Relaxed structures from a DFT study of the reaction N-H* + Si2Cl6 → N-Si(SiCl3)Cl2* + HCl (first ligand exchange; SiCl3 = trichlorosilyl) on AlN(10-10), with one NH2 on each top Al and one H on each top N

They can include metastable forms, forms that only their symmetry keeps from distorting, and reference structures, such as a clean host or a free molecule. Many lattices were held, and may come from another functional. Learned potentials proposed many of the starting structures, and made any amorphous part.

A slab (48 Al, 6 Cl, 36 H, 60 N and 2 Si atoms), relaxed in r2SCAN+rVV10 with the first 72 atoms held:
152
Lattice="10.556 0 0 -4.6852 8.7729 0 0 0 32.5" pbc="T T F"
H 1.182 0.505 6
H 3.919 1.971 6
H 6.657 3.428 6
H -1.161 4.895 6
H 1.577 6.352 6
H 4.315 7.818 6
H 2.739 0.37 6.476
H 5.476 1.83 6.475
H 8.215 3.294 6.476
H 0.396 4.754 6.476
H 3.135 6.218 6.476
H 5.872 7.679 6.476
N 1.778 0.233 6.77
N 4.515 1.695 6.77
N 7.253 3.156 6.771
N -0.566 4.62 6.77
N 2.173 6.081 6.771
N 4.91 7.544 6.77
H 8.093 1.277 7.665
H 0.274 2.738 7.665
H 3.012 4.201 7.665
H 5.75 5.662 7.665
H -2.068 7.125 7.665
H 0.67 8.586 7.665
Al 1.391 0.721 8.49
Al 4.128 2.183 8.49
Al 6.866 3.645 8.49
Al -0.952 5.107 8.49
Al 1.786 6.569 8.49
Al 4.524 8.031 8.49
N 8.298 0.921 8.607
N 0.48 2.384 8.607
N 3.218 3.846 8.607
N 5.956 5.308 8.607
N -1.863 6.77 8.607
N 0.875 8.232 8.607
N 3.023 0.95 9.423
N 5.761 2.412 9.423
N -2.057 3.875 9.423
N 0.681 5.337 9.423
N 3.418 6.799 9.423
N -4.4 8.261 9.423
Al 6.633 0.752 9.457
Al 9.371 2.214 9.457
Al 1.553 3.676 9.457
Al 4.29 5.138 9.457
Al 7.028 6.6 9.457
Al -0.79 8.062 9.457
Al 0.003 0.001 11.213
N 6.924 0.212 11.232
Al 2.741 1.463 11.213
N -0.894 1.674 11.232
Al 5.479 2.925 11.213
N 1.843 3.136 11.232
Al -2.339 4.387 11.213
N 4.581 4.598 11.232
Al 0.398 5.849 11.213
N -3.237 6.06 11.232
Al 3.136 7.311 11.213
N -0.499 7.522 11.232
Al 5.278 0.001 12.131
N 1.648 0.213 12.116
Al 8.016 1.463 12.131
N 4.386 1.676 12.116
Al 0.198 2.925 12.131
N 7.124 3.138 12.116
Al 2.936 4.387 12.131
N -0.694 4.6 12.116
Al 5.673 5.849 12.131
N 2.043 6.062 12.116
Al -2.145 7.311 12.131
N 4.781 7.524 12.116
Al 1.368 0.732 13.907
N 8.298 0.942 13.918
Al 4.105 2.193 13.906
N 0.473 2.405 13.917
Al 6.848 3.658 13.903
N 3.21 3.866 13.918
Al -0.973 5.119 13.908
N 5.954 5.332 13.917
Al 1.764 6.58 13.902
N -1.866 6.793 13.922
Al 4.508 8.042 13.906
N 0.869 8.254 13.918
Al 6.65 0.729 14.802
N 3.011 0.941 14.804
Al -1.167 2.192 14.82
N 5.761 2.402 14.795
Al 1.561 3.658 14.821
N 8.491 3.864 14.807
Al 4.306 5.117 14.814
N 0.673 5.337 14.802
Al -3.511 6.58 14.825
N 3.413 6.792 14.795
Al -0.776 8.044 14.825
N -4.406 8.256 14.816
Al -0.004 0.015 16.597
N 6.932 0.2 16.597
Al 2.719 1.496 16.579
N 9.658 1.665 16.615
Al 5.458 2.953 16.565
N 1.817 3.133 16.602
Al -2.351 4.419 16.583
N 4.584 4.598 16.592
Al 0.387 5.874 16.584
N -3.231 6.069 16.61
Al 3.129 7.309 16.571
N -0.484 7.542 16.626
N 1.661 0.201 17.448
N 4.394 1.666 17.397
N 7.131 3.114 17.426
N -0.69 4.597 17.409
N 2.055 6.032 17.412
N 4.792 7.493 17.423
Al 5.293 0.033 17.488
Al 8.012 1.443 17.484
Al 2.948 4.345 17.537
Al 5.688 5.811 17.543
Al 0.181 2.929 17.556
Al -2.122 7.286 17.568
H 4.169 2.116 18.315
H -0.895 4.993 18.346
H 1.527 0.492 18.422
H 6.95 3.361 18.406
H 2.005 6.29 18.408
H 4.583 7.653 18.413
N 3.211 3.652 19.182
N 8.141 0.98 19.329
N 0.181 2.606 19.328
N 5.917 5.49 19.299
N -1.811 6.708 19.259
N 0.816 8.574 19.375
H 8.965 0.393 19.477
H -2.633 6.232 19.64
H 0.646 7.602 19.644
H 8.466 1.866 19.738
H 2.405 3.287 19.68
H 4.7 0.296 19.778
H 3.832 4.094 19.846
H 6.059 4.602 19.763
H 0.386 1.78 19.875
H 0.099 3.372 19.988
H 5.51 6.114 19.988
H -1.396 7.223 20.025
Cl 3.012 6.978 20.346
Si 6.869 0.31 20.67
Cl 6.051 2.375 20.688
Cl 5.77 8.672 21.445
Cl 0.778 8.408 22.205
Si 8.633 0.633 22.274
Cl 9.056 2.623 22.612
Cl 3.794 8.467 24.065

A slab (48 Al, 6 Cl, 36 H, 60 N and 2 Si atoms), relaxed in r2SCAN+rVV10 with the first 72 atoms held:
152
Lattice="10.556 0 0 -4.6852 8.7729 0 0 0 32.5" pbc="T T F"
H 1.182 0.505 6
H 3.919 1.971 6
H 6.657 3.428 6
H -1.161 4.895 6
H 1.577 6.352 6
H 4.315 7.818 6
H 2.739 0.37 6.476
H 5.476 1.83 6.475
H 8.215 3.294 6.476
H 0.396 4.754 6.476
H 3.135 6.218 6.476
H 5.872 7.679 6.476
N 1.778 0.233 6.77
N 4.515 1.695 6.77
N 7.253 3.156 6.771
N -0.566 4.62 6.77
N 2.173 6.081 6.771
N 4.91 7.544 6.77
H 8.093 1.277 7.665
H 0.274 2.738 7.665
H 3.012 4.201 7.665
H 5.75 5.662 7.665
H -2.068 7.125 7.665
H 0.67 8.586 7.665
Al 1.391 0.721 8.49
Al 4.128 2.183 8.49
Al 6.866 3.645 8.49
Al -0.952 5.107 8.49
Al 1.786 6.569 8.49
Al 4.524 8.031 8.49
N 8.298 0.921 8.607
N 0.48 2.384 8.607
N 3.218 3.846 8.607
N 5.956 5.308 8.607
N -1.863 6.77 8.607
N 0.875 8.232 8.607
N 3.023 0.95 9.423
N 5.761 2.412 9.423
N -2.057 3.875 9.423
N 0.681 5.337 9.423
N 3.418 6.799 9.423
N -4.4 8.261 9.423
Al 6.633 0.752 9.457
Al 9.371 2.214 9.457
Al 1.553 3.676 9.457
Al 4.29 5.138 9.457
Al 7.028 6.6 9.457
Al -0.79 8.062 9.457
Al 0.003 0.001 11.213
N 6.924 0.212 11.232
Al 2.741 1.463 11.213
N -0.894 1.674 11.232
Al 5.479 2.925 11.213
N 1.843 3.136 11.232
Al -2.339 4.387 11.213
N 4.581 4.598 11.232
Al 0.398 5.849 11.213
N -3.237 6.06 11.232
Al 3.136 7.311 11.213
N -0.499 7.522 11.232
Al 5.278 0.001 12.131
N 1.648 0.213 12.116
Al 8.016 1.463 12.131
N 4.386 1.676 12.116
Al 0.198 2.925 12.131
N 7.124 3.138 12.116
Al 2.936 4.387 12.131
N -0.694 4.6 12.116
Al 5.673 5.849 12.131
N 2.043 6.062 12.116
Al -2.145 7.311 12.131
N 4.781 7.524 12.116
Al 1.369 0.733 13.902
N 8.294 0.942 13.918
Al 4.108 2.193 13.904
N 0.47 2.404 13.921
Al 6.85 3.659 13.906
N 3.21 3.866 13.92
Al -0.972 5.119 13.907
N 5.954 5.333 13.918
Al 1.764 6.579 13.906
N -1.861 6.794 13.917
Al 4.502 8.041 13.904
N 0.872 8.252 13.919
Al 6.649 0.729 14.811
N 3.015 0.937 14.796
Al 9.38 2.194 14.823
N 5.76 2.402 14.795
Al 1.559 3.657 14.824
N -2.061 3.87 14.81
Al 4.304 5.118 14.814
N 0.671 5.333 14.806
Al -3.504 6.584 14.815
N 3.41 6.794 14.807
Al -0.771 8.038 14.824
N -4.408 8.255 14.8
Al 10.535 0.028 16.568
N 6.921 0.204 16.608
Al 2.72 1.499 16.563
N 9.633 1.663 16.618
Al 5.468 2.949 16.568
N 1.819 3.134 16.608
Al -2.346 4.416 16.592
N 4.594 4.599 16.591
Al 0.401 5.856 16.593
N -3.205 6.08 16.597
Al 3.115 7.314 16.588
N -0.476 7.522 16.624
N 1.64 0.213 17.405
N 4.391 1.658 17.395
N 7.134 3.117 17.423
N -0.685 4.586 17.437
N 2.072 6.02 17.426
N 4.791 7.5 17.4
Al 5.282 0.022 17.494
Al 7.992 1.453 17.527
Al 2.966 4.339 17.54
Al 5.709 5.828 17.496
Al 0.183 2.896 17.562
Al -2.124 7.321 17.551
H 4.119 2.074 18.315
H 1.542 0.523 18.375
H 6.918 3.493 18.363
H -0.778 4.876 18.42
H 1.863 6.151 18.435
H 4.737 7.675 18.405
N 3.34 3.659 19.176
N 6.1 5.436 19.197
N 0.094 2.474 19.327
N -1.83 7.201 19.328
N 7.961 0.898 19.371
N 0.822 8.555 19.381
H 3.705 8.749 19.461
H 4.231 3.802 19.635
H 6.986 5.726 19.594
H 1.073 7.557 19.639
H -0.169 8.507 19.688
H 8.661 1.519 19.81
H 0.529 1.687 19.794
H -1.158 6.606 19.813
H 2.627 3.71 19.895
H 5.441 5.288 19.944
H 0.207 3.266 19.961
H -2.498 7.53 20.014
Cl 0.879 5.653 20.343
Si 6.388 0.773 20.634
Cl 6.451 2.848 20.712
Cl 4.403 7.229 21.212
Cl 4.62 0.707 21.932
Si 3.068 8.472 22.222
Cl 8.908 1.172 23.049
Cl 2.207 7.38 23.679

A slab (48 Al, 6 Cl, 36 H, 60 N and 2 Si atoms), relaxed in r2SCAN+rVV10 with the first 72 atoms held:
152
Lattice="10.556 0 0 -4.6852 8.7729 0 0 0 32.5" pbc="T T F"
H 1.182 0.505 6
H 3.919 1.971 6
H 6.657 3.428 6
H -1.161 4.895 6
H 1.577 6.352 6
H 4.315 7.818 6
H 2.739 0.37 6.476
H 5.476 1.83 6.475
H 8.215 3.294 6.476
H 0.396 4.754 6.476
H 3.135 6.218 6.476
H 5.872 7.679 6.476
N 1.778 0.233 6.77
N 4.515 1.695 6.77
N 7.253 3.156 6.771
N -0.566 4.62 6.77
N 2.173 6.081 6.771
N 4.91 7.544 6.77
H 8.093 1.277 7.665
H 0.274 2.738 7.665
H 3.012 4.201 7.665
H 5.75 5.662 7.665
H -2.068 7.125 7.665
H 0.67 8.586 7.665
Al 1.391 0.721 8.49
Al 4.128 2.183 8.49
Al 6.866 3.645 8.49
Al -0.952 5.107 8.49
Al 1.786 6.569 8.49
Al 4.524 8.031 8.49
N 8.298 0.921 8.607
N 0.48 2.384 8.607
N 3.218 3.846 8.607
N 5.956 5.308 8.607
N -1.863 6.77 8.607
N 0.875 8.232 8.607
N 3.023 0.95 9.423
N 5.761 2.412 9.423
N -2.057 3.875 9.423
N 0.681 5.337 9.423
N 3.418 6.799 9.423
N -4.4 8.261 9.423
Al 6.633 0.752 9.457
Al 9.371 2.214 9.457
Al 1.553 3.676 9.457
Al 4.29 5.138 9.457
Al 7.028 6.6 9.457
Al -0.79 8.062 9.457
Al 0.003 0.001 11.213
N 6.924 0.212 11.232
Al 2.741 1.463 11.213
N -0.894 1.674 11.232
Al 5.479 2.925 11.213
N 1.843 3.136 11.232
Al -2.339 4.387 11.213
N 4.581 4.598 11.232
Al 0.398 5.849 11.213
N -3.237 6.06 11.232
Al 3.136 7.311 11.213
N -0.499 7.522 11.232
Al 5.278 0.001 12.131
N 1.648 0.213 12.116
Al 8.016 1.463 12.131
N 4.386 1.676 12.116
Al 0.198 2.925 12.131
N 7.124 3.138 12.116
Al 2.936 4.387 12.131
N -0.694 4.6 12.116
Al 5.673 5.849 12.131
N 2.043 6.062 12.116
Al -2.145 7.311 12.131
N 4.781 7.524 12.116
Al 1.369 0.733 13.902
N 8.294 0.941 13.918
Al 4.108 2.193 13.904
N 0.47 2.404 13.921
Al 6.85 3.658 13.906
N 3.209 3.866 13.92
Al -0.972 5.119 13.907
N 5.954 5.332 13.918
Al 1.764 6.578 13.906
N -1.861 6.794 13.916
Al 4.502 8.041 13.904
N 0.872 8.252 13.919
Al 6.649 0.728 14.811
N 3.016 0.937 14.797
Al 9.38 2.193 14.823
N 5.76 2.401 14.795
Al 1.559 3.657 14.824
N -2.061 3.869 14.809
Al 4.304 5.117 14.814
N 0.671 5.333 14.806
Al -3.504 6.584 14.814
N 3.41 6.794 14.808
Al -0.77 8.037 14.824
N -4.408 8.255 14.8
Al 10.536 0.026 16.569
N 6.922 0.203 16.61
Al 2.72 1.499 16.563
N 9.632 1.662 16.617
Al 5.469 2.947 16.569
N 1.818 3.134 16.608
Al -2.346 4.416 16.592
N 4.594 4.597 16.591
Al 0.401 5.856 16.594
N -3.205 6.081 16.595
Al 3.116 7.313 16.59
N -0.476 7.522 16.626
N 1.64 0.214 17.405
N 4.391 1.656 17.397
N 7.135 3.116 17.422
N -0.685 4.585 17.437
N 2.072 6.02 17.428
N 4.793 7.497 17.402
Al 5.283 0.02 17.498
Al 7.992 1.453 17.527
Al 2.966 4.338 17.541
Al 5.711 5.825 17.495
Al 0.182 2.895 17.561
Al -2.124 7.322 17.551
H 4.119 2.071 18.317
H 1.544 0.528 18.374
H 6.917 3.498 18.359
H -0.778 4.874 18.42
H 1.864 6.151 18.437
H 4.737 7.673 18.407
N 3.335 3.66 19.179
N 6.113 5.412 19.189
N 0.087 2.473 19.326
N -1.836 7.205 19.33
N 7.965 0.897 19.37
N 0.822 8.55 19.387
H 3.715 8.75 19.453
H 4.228 3.791 19.637
H 6.993 5.722 19.586
H 1.061 7.549 19.645
H -0.169 8.512 19.695
H 8.663 1.521 19.808
H 0.501 1.674 19.792
H -1.169 6.61 19.818
H 2.623 3.726 19.899
H 5.458 5.255 19.938
H 0.211 3.26 19.963
H -2.507 7.539 20.012
Cl 0.87 5.649 20.348
Si 6.398 0.755 20.643
Cl 6.436 2.828 20.719
Cl 4.393 7.178 21.174
Cl 4.654 0.656 21.967
Si 3.124 8.471 22.203
Cl 9.027 1.174 22.932
Cl 2.315 7.437 23.731

A slab (48 Al, 6 Cl, 36 H, 60 N and 2 Si atoms), relaxed in r2SCAN+rVV10 with the first 72 atoms held:
152
Lattice="10.556 0 0 -4.6852 8.7729 0 0 0 32.5" pbc="T T F"
H 1.182 0.505 6
H 3.919 1.971 6
H 6.657 3.428 6
H -1.161 4.895 6
H 1.577 6.352 6
H 4.315 7.818 6
H 2.739 0.37 6.476
H 5.476 1.83 6.475
H 8.215 3.294 6.476
H 0.396 4.754 6.476
H 3.135 6.218 6.476
H 5.872 7.679 6.476
N 1.778 0.233 6.77
N 4.515 1.695 6.77
N 7.253 3.156 6.771
N -0.566 4.62 6.77
N 2.173 6.081 6.771
N 4.91 7.544 6.77
H 8.093 1.277 7.665
H 0.274 2.738 7.665
H 3.012 4.201 7.665
H 5.75 5.662 7.665
H -2.068 7.125 7.665
H 0.67 8.586 7.665
Al 1.391 0.721 8.49
Al 4.128 2.183 8.49
Al 6.866 3.645 8.49
Al -0.952 5.107 8.49
Al 1.786 6.569 8.49
Al 4.524 8.031 8.49
N 8.298 0.921 8.607
N 0.48 2.384 8.607
N 3.218 3.846 8.607
N 5.956 5.308 8.607
N -1.863 6.77 8.607
N 0.875 8.232 8.607
N 3.023 0.95 9.423
N 5.761 2.412 9.423
N -2.057 3.875 9.423
N 0.681 5.337 9.423
N 3.418 6.799 9.423
N -4.4 8.261 9.423
Al 6.633 0.752 9.457
Al 9.371 2.214 9.457
Al 1.553 3.676 9.457
Al 4.29 5.138 9.457
Al 7.028 6.6 9.457
Al -0.79 8.062 9.457
Al 0.003 0.001 11.213
N 6.924 0.212 11.232
Al 2.741 1.463 11.213
N -0.894 1.674 11.232
Al 5.479 2.925 11.213
N 1.843 3.136 11.232
Al -2.339 4.387 11.213
N 4.581 4.598 11.232
Al 0.398 5.849 11.213
N -3.237 6.06 11.232
Al 3.136 7.311 11.213
N -0.499 7.522 11.232
Al 5.278 0.001 12.131
N 1.648 0.213 12.116
Al 8.016 1.463 12.131
N 4.386 1.676 12.116
Al 0.198 2.925 12.131
N 7.124 3.138 12.116
Al 2.936 4.387 12.131
N -0.694 4.6 12.116
Al 5.673 5.849 12.131
N 2.043 6.062 12.116
Al -2.145 7.311 12.131
N 4.781 7.524 12.116
Al 1.369 0.729 13.904
N 8.291 0.942 13.919
Al 4.109 2.195 13.901
N 0.475 2.404 13.916
Al 6.849 3.657 13.907
N 3.214 3.87 13.916
Al -0.973 5.12 13.906
N 5.954 5.33 13.917
Al 1.764 6.579 13.908
N -1.864 6.794 13.92
Al 4.5 8.042 13.904
N 0.873 8.252 13.922
Al 6.65 0.728 14.821
N 3.023 0.938 14.792
Al -1.172 2.197 14.816
N 5.756 2.399 14.8
Al 1.564 3.659 14.814
N -2.061 3.873 14.809
Al 4.306 5.121 14.814
N 0.669 5.334 14.808
Al -3.509 6.579 14.819
N 3.408 6.796 14.813
Al -0.771 8.037 14.824
N 6.144 8.248 14.796
Al 10.537 0.026 16.567
N 6.92 0.209 16.628
Al 2.716 1.493 16.556
N 9.65 1.674 16.596
Al 5.474 2.953 16.569
N 1.844 3.143 16.589
Al -2.345 4.405 16.596
N 4.597 4.602 16.592
Al 0.387 5.852 16.595
N -3.217 6.068 16.608
Al 3.119 7.323 16.596
N -0.486 7.523 16.633
N 1.647 0.207 17.377
N 4.387 1.668 17.417
N 7.131 3.111 17.416
N 2.056 6.032 17.425
N 4.792 7.499 17.429
Al 5.284 0.019 17.512
Al 8.027 1.459 17.539
Al 0.222 2.878 17.545
Al 2.965 4.359 17.52
N -0.681 4.564 17.451
Al 5.701 5.82 17.53
Al -2.155 7.333 17.526
H 1.408 0.624 18.304
H 6.908 3.521 18.342
H 4.151 2.013 18.357
H -0.728 4.842 18.442
H 1.891 6.176 18.432
H 4.639 7.748 18.41
N 0.605 2.204 19.196
N 3.238 3.89 19.239
N 6.131 5.276 19.207
N 8.179 1.043 19.321
N -1.886 7.245 19.34
N 0.557 8.383 19.389
H -0.533 8.115 19.456
H 9.021 0.568 19.63
H 1.456 2.6 19.594
H 0.869 7.388 19.584
H 4.131 3.672 19.651
H 6.933 5.7 19.657
H 8.111 1.859 19.923
H -0.091 2.228 19.931
H 5.421 5.13 19.909
H -1.442 6.492 19.866
H -2.575 7.685 19.943
H 2.639 4.291 19.957
Cl 0.687 5.563 20.424
Cl 5.821 2.418 20.793
Si 5.682 0.372 20.91
Cl 4.043 7.015 20.989
Cl 4.062 0.084 22.144
Si 2.85 8.287 22.066
Cl 8.695 1.091 22.664
Cl 2.244 7.294 23.726

A slab (48 Al, 6 Cl, 36 H, 60 N and 2 Si atoms), relaxed in r2SCAN+rVV10 with the first 72 atoms held:
152
Lattice="10.556 0 0 -4.6852 8.7729 0 0 0 32.5" pbc="T T F"
H 1.182 0.505 6
H 3.919 1.971 6
H 6.657 3.428 6
H -1.161 4.895 6
H 1.577 6.352 6
H 4.315 7.818 6
H 2.739 0.37 6.476
H 5.476 1.83 6.475
H 8.215 3.294 6.476
H 0.396 4.754 6.476
H 3.135 6.218 6.476
H 5.872 7.679 6.476
N 1.778 0.233 6.77
N 4.515 1.695 6.77
N 7.253 3.156 6.771
N -0.566 4.62 6.77
N 2.173 6.081 6.771
N 4.91 7.544 6.77
H 8.093 1.277 7.665
H 0.274 2.738 7.665
H 3.012 4.201 7.665
H 5.75 5.662 7.665
H -2.068 7.125 7.665
H 0.67 8.586 7.665
Al 1.391 0.721 8.49
Al 4.128 2.183 8.49
Al 6.866 3.645 8.49
Al -0.952 5.107 8.49
Al 1.786 6.569 8.49
Al 4.524 8.031 8.49
N 8.298 0.921 8.607
N 0.48 2.384 8.607
N 3.218 3.846 8.607
N 5.956 5.308 8.607
N -1.863 6.77 8.607
N 0.875 8.232 8.607
N 3.023 0.95 9.423
N 5.761 2.412 9.423
N -2.057 3.875 9.423
N 0.681 5.337 9.423
N 3.418 6.799 9.423
N -4.4 8.261 9.423
Al 6.633 0.752 9.457
Al 9.371 2.214 9.457
Al 1.553 3.676 9.457
Al 4.29 5.138 9.457
Al 7.028 6.6 9.457
Al -0.79 8.062 9.457
Al 0.003 0.001 11.213
N 6.924 0.212 11.232
Al 2.741 1.463 11.213
N -0.894 1.674 11.232
Al 5.479 2.925 11.213
N 1.843 3.136 11.232
Al -2.339 4.387 11.213
N 4.581 4.598 11.232
Al 0.398 5.849 11.213
N -3.237 6.06 11.232
Al 3.136 7.311 11.213
N -0.499 7.522 11.232
Al 5.278 0.001 12.131
N 1.648 0.213 12.116
Al 8.016 1.463 12.131
N 4.386 1.676 12.116
Al 0.198 2.925 12.131
N 7.124 3.138 12.116
Al 2.936 4.387 12.131
N -0.694 4.6 12.116
Al 5.673 5.849 12.131
N 2.043 6.062 12.116
Al -2.145 7.311 12.131
N 4.781 7.524 12.116
Al 1.371 0.731 13.901
N 8.29 0.942 13.919
Al 4.11 2.195 13.904
N 0.476 2.407 13.913
Al 6.846 3.656 13.907
N 3.215 3.869 13.916
Al -0.974 5.118 13.908
N 5.95 5.327 13.919
Al 1.763 6.58 13.905
N -1.865 6.791 13.924
Al 4.5 8.039 13.904
N 0.87 8.254 13.922
Al 6.646 0.73 14.825
N 3.021 0.938 14.796
Al -1.172 2.198 14.81
N 5.757 2.406 14.806
Al 1.566 3.661 14.812
N -2.068 3.872 14.814
Al 4.304 5.119 14.821
N 0.668 5.335 14.808
Al 7.042 6.572 14.817
N 3.404 6.791 14.803
Al -0.77 8.039 14.824
N -4.402 8.246 14.786
Al 10.536 0.022 16.553
N 6.903 0.212 16.62
Al 2.723 1.499 16.56
N -0.892 1.679 16.581
Al 5.469 2.947 16.58
N 1.85 3.146 16.586
Al -2.344 4.396 16.603
N 4.595 4.598 16.607
Al 0.387 5.854 16.595
N -3.231 6.053 16.619
Al 3.116 7.332 16.585
N -0.496 7.521 16.637
N 1.649 0.206 17.395
N 4.382 1.676 17.419
N 7.138 3.099 17.444
N -0.683 4.562 17.441
N 2.053 6.04 17.425
N 4.794 7.497 17.388
Al 8.053 1.416 17.532
Al 0.227 2.884 17.528
Al 2.954 4.364 17.536
Al 5.667 5.845 17.535
Al -2.156 7.33 17.482
Al 5.27 0.019 17.557
H 1.39 0.586 18.325
H 4.565 7.943 18.303
H 4.138 2.043 18.353
H 6.984 3.333 18.428
H -0.686 4.827 18.442
H 1.899 6.249 18.419
N 8.504 0.784 19.162
N 0.6 2.257 19.204
N 3.219 3.848 19.256
N 5.961 5.619 19.336
N -2.142 6.987 19.36
N 0.692 8.434 19.356
H 1.557 2.466 19.49
H 9.373 1.049 19.61
H -3.061 6.501 19.56
H 0.7 7.424 19.584
H 4.119 4.018 19.683
H 6.213 4.748 19.788
H -1.371 6.406 19.754
H 7.844 0.467 19.854
H 2.519 4.144 19.934
H 5.265 6.048 19.939
H -2.12 7.847 19.911
H 0.034 2.611 19.97
Cl 0.335 5.449 20.389
Si 5.249 0.424 20.843
Cl 5.968 2.371 20.775
Cl 3.309 0.678 21.538
Cl 3.308 7.012 21.709
Si 1.794 8.124 22.544
Cl 7.373 0.776 23.699
Cl 0.656 6.954 23.74

A slab (48 Al, 6 Cl, 36 H, 60 N and 2 Si atoms), relaxed in r2SCAN+rVV10 with the first 72 atoms held:
152
Lattice="10.556 0 0 -4.6852 8.7729 0 0 0 32.5" pbc="T T F"
H 1.182 0.505 6
H 3.919 1.971 6
H 6.657 3.428 6
H -1.161 4.895 6
H 1.577 6.352 6
H 4.315 7.818 6
H 2.739 0.37 6.476
H 5.476 1.83 6.475
H 8.215 3.294 6.476
H 0.396 4.754 6.476
H 3.135 6.218 6.476
H 5.872 7.679 6.476
N 1.778 0.233 6.77
N 4.515 1.695 6.77
N 7.253 3.156 6.771
N -0.566 4.62 6.77
N 2.173 6.081 6.771
N 4.91 7.544 6.77
H 8.093 1.277 7.665
H 0.274 2.738 7.665
H 3.012 4.201 7.665
H 5.75 5.662 7.665
H -2.068 7.125 7.665
H 0.67 8.586 7.665
Al 1.391 0.721 8.49
Al 4.128 2.183 8.49
Al 6.866 3.645 8.49
Al -0.952 5.107 8.49
Al 1.786 6.569 8.49
Al 4.524 8.031 8.49
N 8.298 0.921 8.607
N 0.48 2.384 8.607
N 3.218 3.846 8.607
N 5.956 5.308 8.607
N -1.863 6.77 8.607
N 0.875 8.232 8.607
N 3.023 0.95 9.423
N 5.761 2.412 9.423
N -2.057 3.875 9.423
N 0.681 5.337 9.423
N 3.418 6.799 9.423
N -4.4 8.261 9.423
Al 6.633 0.752 9.457
Al 9.371 2.214 9.457
Al 1.553 3.676 9.457
Al 4.29 5.138 9.457
Al 7.028 6.6 9.457
Al -0.79 8.062 9.457
Al 0.003 0.001 11.213
N 6.924 0.212 11.232
Al 2.741 1.463 11.213
N -0.894 1.674 11.232
Al 5.479 2.925 11.213
N 1.843 3.136 11.232
Al -2.339 4.387 11.213
N 4.581 4.598 11.232
Al 0.398 5.849 11.213
N -3.237 6.06 11.232
Al 3.136 7.311 11.213
N -0.499 7.522 11.232
Al 5.278 0.001 12.131
N 1.648 0.213 12.116
Al 8.016 1.463 12.131
N 4.386 1.676 12.116
Al 0.198 2.925 12.131
N 7.124 3.138 12.116
Al 2.936 4.387 12.131
N -0.694 4.6 12.116
Al 5.673 5.849 12.131
N 2.043 6.062 12.116
Al -2.145 7.311 12.131
N 4.781 7.524 12.116
Al 1.369 0.732 13.907
N 8.298 0.942 13.918
Al 4.105 2.193 13.906
N 0.473 2.405 13.917
Al 6.848 3.658 13.903
N 3.21 3.866 13.917
Al -0.973 5.119 13.908
N 5.954 5.332 13.917
Al 1.764 6.58 13.903
N -1.865 6.793 13.922
Al 4.508 8.042 13.906
N 0.869 8.253 13.919
Al 6.65 0.729 14.803
N 3.012 0.94 14.804
Al -1.167 2.192 14.82
N 5.761 2.402 14.794
Al 1.561 3.658 14.821
N 8.491 3.864 14.807
Al 4.305 5.117 14.813
N 0.673 5.337 14.803
Al -3.511 6.58 14.825
N 3.413 6.792 14.795
Al -0.776 8.043 14.826
N -4.406 8.256 14.816
Al -0.004 0.015 16.597
N 6.933 0.2 16.597
Al 2.719 1.496 16.579
N 9.658 1.665 16.614
Al 5.457 2.953 16.564
N 1.818 3.133 16.601
Al -2.35 4.419 16.584
N 4.584 4.598 16.591
Al 0.388 5.873 16.586
N -3.23 6.069 16.61
Al 3.129 7.309 16.571
N -0.483 7.542 16.628
N 1.662 0.2 17.448
N 4.394 1.667 17.396
N 7.13 3.114 17.425
N -0.69 4.596 17.412
N 2.056 6.031 17.413
N 4.792 7.493 17.422
Al 5.294 0.035 17.489
Al 8.013 1.444 17.483
Al 2.949 4.345 17.538
Al 5.688 5.811 17.543
Al 0.184 2.927 17.556
Al -2.122 7.286 17.568
H 4.168 2.119 18.314
H -0.897 4.992 18.347
H 1.527 0.492 18.421
H 6.946 3.358 18.405
H 2.008 6.29 18.409
H 4.585 7.654 18.412
N 3.214 3.65 19.182
N 8.145 0.983 19.329
N 0.194 2.599 19.328
N 5.907 5.49 19.299
N -1.815 6.708 19.26
N 0.819 8.58 19.378
H 8.968 0.393 19.473
H -2.643 6.248 19.647
H 0.654 7.608 19.646
H 8.473 1.867 19.738
H 2.41 3.29 19.684
H 4.701 0.3 19.781
H 3.846 4.087 19.84
H 6.109 4.617 19.769
H 0.402 1.771 19.872
H 0.105 3.361 19.99
H 5.491 6.105 19.989
H -1.382 7.214 20.023
Cl 3.008 6.98 20.343
Si 6.873 0.314 20.671
Cl 6.059 2.379 20.696
Cl 5.773 8.64 21.441
Cl 0.79 8.409 22.21
Si 8.65 0.635 22.267
Cl 9.103 2.625 22.573
Cl 3.809 8.5 24.074
